DFT results

Task: estimate the DD-PBE0 on HSE06 geometries result for a Zr-on-Hf substitution (Zr_Hf) in HfO2 [Pca21, No. 29] (charge -1, spin 1/2, about C1 symmetry, nucleus: O with 3 Hf at 2.12 to 2.24 Å and 1 Zr at 2.22 Å, 2.22 Å from the atom with the most spin) (remark: the electron may be partly the host's own).
Answer: isotropic part of the ¹⁷O hyperfine tensor -5.36 MHz, uniaxial hyperfine constant b of the oxygen-17 nucleus (A∥ = a + 2b) -5.47 MHz, electric quadrupole interaction constant eQV_zz/h of O-17 1.25 MHz and integrated spin magnetization in the atom's Voronoi volume 0.069 electrons

Q: What does r²SCAN+rVV10 give for the reaction NH3 → NH2* + H* (dissociative adsorption) on unpassivated Al(111) surface (1.10 nm² cell) (remark: this method missed its lab check on barriers)?
A: The surface reaction barrier from the adsorbed reactant, E_act is 1.35 eV, the apparent activation energy (TS relative to the separated reactants) is 0.59 eV and the barrier for the reverse reaction is 0.62 eV.

Q: What does r²SCAN on HSE06 geometries give for a Mn-on-Sn substitution (Mn_Sn) in rutile SnO2 [P42/mnm, No. 136] (charge -1, spin 2, about C2h symmetry, nucleus: O with 2 Sn at 2.00 to 2.01 Å and 1 Mn at 2.12 Å, 2.12 Å from the atom with the most spin, mean of 2 alike) (remark: in a test radical the isotropic part was over 25% off the all-electron value)?
A: The isotropic part of the ¹⁷O hyperfine tensor is -14.7 MHz and the uniaxial hyperfine constant b of the oxygen-17 nucleus (A∥ = a + 2b) is -1.54 MHz.

Q: What does optB88-vdW//rev-vdW-DF2 give for SiH(CH3)3(ad) on a Ru(0001) slab preloaded with 2.5 acac ligands per nm² (1.59 nm² cell, acac: acetylacetonate) (remark: the same calculation in rev-vdW-DF2 missed its lab check on clean surfaces; it may split as it lands; the clean surface's cell may differ in width)?
A: The shift in adsorption energy vs. the clean surface (positive if weaker) is -0.15 eV.

Q: What does HSE06 give for Mn_i diffusion in c-BAs (path: the lowest for long-range travel, charge +1) (remark: not checked against measurements)?
A: The lowest principal value of the elastic dipole difference, saddle point minus orientation-averaged ground state (positive = expansive) is -4.3 eV, the ΔP_2 (ΔP_1 ≤ ΔP_2 ≤ ΔP_3), principal values of the saddle-point elastic dipole minus the orientation-averaged ground-state dipole, positive = expansive is 3.4 eV and the largest principal value of the saddle-point elastic dipole tensor relative to the orientationally averaged ground-state dipole tensor (positive for lattice expansion) is 15.1 eV.

Q: What does LAK on r²SCAN geometries give for InAlP2 (P-4m2) with C on 6.25% of the Al sites (6.8×10²⁰ cm⁻³) (ordered alloy, periodic array of neutral dopants, at the undoped r2SCAN lattice, site symmetry m, no spin-orbit coupling) (remark: not checked against measurements; another form is close in energy, and other methods may prefer it; other states lie between the host-like edges)?
A: The calculated energy gap between the highest occupied and lowest unoccupied bands of the doped cell on the k-point mesh is 0.982 eV.

Q: What does r2SCAN give for NbAl3 [I4/mmm, No. 139] (D022 structure, in shear on (110) along [1-10], other stresses relaxed)?
A: The normal strain ε_n across the shear plane at γ = 1.4% is 0.0 %, the normal strain ε_n across the shear plane at γ = 3.5% is 0.0 %, the normal strain ε_n across the shear plane at γ = 7% is 0.0 %, the normal strain ε_n across the shear plane at γ = 10.5% is -0.1 %, the normal strain ε_n across the shear plane at γ = 14% is -0.1 % and the normal strain ε_n across the shear plane at γ = 17.5% is -0.3 %.

Task: estimate the r²SCAN ΔSCF result for a Ga atom (with a share of the trapped electrons; neighbours O at 1.84, 1.87 and 1.90 Å; nearest metal In at 2.65 Å; 1.56 Å from the defect) at an O vacancy with one H 2.6 Å away (charge -1; as H on metal; the missing O was bonded to 1 In, 1 Ga and 2 Zn; the metals nearest to the vacant site are Ga at 1.6 Å, In at 1.7 Å, Zn at 2.2 Å, Zn at 2.3 Å and Zn at 3.6 Å) in amorphous oxide with a metal composition of In:Ga:Zn = 2:1:1 (remark: not checked against measurements; a learned potential made the glass; metals trap two of the electrons, and in HSE06 such forms are almost never as stable as charge +1; without the cell's charged background, about 0.2 eV higher per unit of positive charge).
Answer: E_B(Ga 2p) − ⟨E_B(Ga 2p, defect-free film)⟩ -0.49 eV

Q: What does ωB97M-V//ωB97X-D3(BJ) give for the gas-phase ligand exchange Ru(EtCp)(dmpd) + AlCl3 → Ru(EtCp)Cl + Al(dmpd)Cl2 (dmpd: 2,4-dimethylpentadienyl)?
A: The transmission coefficient κ (Eckart tunneling, highest TS, 100 °C) is 1, the transmission coefficient κ (Eckart tunneling, highest TS, 200 °C) is 1, the transmission coefficient κ (Eckart tunneling, highest TS, 300 °C) is 1 and the transmission coefficient κ (Eckart tunneling, highest TS, 400 °C) is 1.

Q: What does r²SCAN on HSE06 geometries give for N on O's site next to W on In's site in InGaZnO4 [P2/m] (Ga and Zn ordered in rows, charge +1, spin 1/2, on the In site with 6 O at a mean 2.19 Å and the O site with 1 Ga and 3 In at a mean 2.15 Å, about Cs symmetry, nucleus: O with 1 Zn at 2.02 Å, 1 W at 2.05 Å and 2 In at 2.19 to 2.24 Å, 2.05 Å from the atom with the most spin, mean of 2 alike) (remark: sensitive to the k-mesh; in a test radical the isotropic part was over 25% off the all-electron value)?
A: The isotropic part of the ¹⁷O hyperfine tensor is -16.3 MHz and the uniaxial hyperfine constant b of the oxygen-17 nucleus (A∥ = a + 2b) is -3.96 MHz.

Task: estimate the r²SCAN+rVV10 result for a loss peak (mostly the O-H stretch of weakly hydrogen-bonded OH bonded to Si; the higher in wavenumber of 2 such) in the infrared difference spectrum (after less before, reacting groups only, field normal to the surface, 20 cm-1 line width) of the step O-H* + GaMe3 → O-GaMe2* + CH4 on low-cristobalite SiO2(101) (single-silanol coverage: 4.9 nm⁻²) (1.6 nm² cell) (remark: not checked against measurements; the product may have lower forms).
Answer: integrated IR intensity of a single line as high as the loss peak, per cell 8.9 km/mol

Q: What does r2SCAN give for an H atom in an interstitial position near the boundary between orthorhombic HfO2(100) and amorphous SiO2 (2.8 Å into the amorphous SiO2 from interface 2, bonded to 1 O at charge +1, bonded to 1 Hf + 1 Si at charge -1) (remark: one site in one model; a metastable level in HSE06; its depth differs with its charge; the same calculation in HSE06 missed its lab check)?
A: The position of the 0/-1 level above the valence-band top of orthorhombic HfO2 is 1.60 eV.

Q: What does r²SCAN+rVV10 give for WF6 adsorbate on a clean TaC(100) substrate (coverage 0.78 per nm², intact)?
A: The d_min(F_ads-Ta_surf) is 2.11 Å, the d_min(W_ads-C_surf) is 2.06 Å and the largest change in W-F bond length on adsorption is 0.267 Å.

Task: estimate the PBE0-D3(BJ)/SMD//B3LYP-D4 result for the aqueous cleavage of the Si-H bond of SiH(SiH3)2-H (a cluster model of silicon) by HF2⁻ (1 further explicit water, etchant at 1 mol/L, associative path) (remark: this method missed its lab check; the change with temperature is unreliable; rough, as its top isn't a saddle; with so few waters the barrier may be far off).
Answer: common logarithm of the transition-state theory (TST) rate per bond per second in 1 molar etchant at 80 °C -0.5

Q: What does HSE06 give for nitrogen vacancy near the Si2N2O/Si(001) interface (0.4 Å into the amorphous Si2N2O from interface 1, at a site bonded to 3 Si) (remark: one site in one model; one charge is only metastable; this method missed its lab check; includes rebonding)?
A: The ΔQ (+1/-1) is 11.6 amu^½ Å.

Q: What does HSE06 on r²SCAN geometries give for an O atom (bonded to 1 In, 1 Ga and 1 Zn; 3.38 Å from the defect) at an O vacancy holding one H (charge -1; as H on metal; the missing O was bonded to 2 In and 1 Ga; nearest metals In at 2.0 Å, Ga at 2.2 Å, In at 2.3 Å, In at 3.4 Å and Ga at 3.6 Å) in amorphous oxide with a metal composition of In:Ga:Zn = 3:1:1 (remark: such values missed their lab check; a learned potential made the glass; metals trap two of the electrons, and in HSE06 such forms are almost never as stable as charge +1)?
A: The ¹⁷O quadrupole coupling constant (C_Q) is 5.52 MHz.